Pt4Ni3Ga (I4/mmm, #139) by PBEsol → net spin moment 0.31 Bohr magnetons per atom
MnPd2 (Cmcm), on the lattice of MnFe2 by HSE06 → net spin moment 1.46 Bohr magnetons per atom
CaTiCl5 (C2/c) by HISS → net spin moment 0.14 Bohr magnetons per atom
Ni4Ag5 (I4/mmm, #139) by r2SCAN → net spin moment 0.26 Bohr magnetons per atom